Computed values

awaruite (Ni3Fe), (111) face, 8.1 Å film
functional: PBEsol
calculated band gap: 0.00 eV

inverse Heusler Mn2CoSi (space group F-43m, cubic)
functional: PBEsol
remark: doubtful: the average over energy may be far from the value at the Fermi level itself, and can even change the other way
spin polarisation near the Fermi level: 73.82 %